Calculated properties

According to r2SCAN, V_O near the interface of HfO2/SiO2 on Si0.75Ge0.25(001) pseudomorphically strained to Si (0.3 Å into the Si0.75Ge0.25 from interface 1, the upper (001) face of Si0.75Ge0.25 against SiO2, total charge 0, reaction: among the atoms of Si-Si + HCl, a step that breaks Si-Si and O-H and forms Si-H and Si-H) (remark: one path at one site in one model; a more direct path may be much lower; not checked against measurements) has a transition-state energy relative to the isolated neutral site and gas-phase HCl of 0.78 eV.